First-principles data

Task: estimate the PBEsol result for neutral antisite In on the Al sublattice (site 4 of 5) in InAl5As6 in #156 (48-atom supercell).
Answer: mean outward NN displacement Δr around the defect 0.123 Å and maximum atomic displacement in the host lattice 0.147 Å